Calculated properties

| formula | symmetry | theory | remark | energy of mixing ΔE_mix (reference states: CdZnSe2 and CdZnTe2, both in space group R3m) [meV per atom] |
|---|---|---|---|---|
| ordered Cd0.5Zn0.5Te0.75Se0.25 | R3m | DFT-PBEsol | doubtful: the cell and its end members may not have kept one structure | -1.861 |
| CdZnTeSe | R3m | HSE03 | doubtful: it includes the strain energy of another functional's geometry | -8.993 |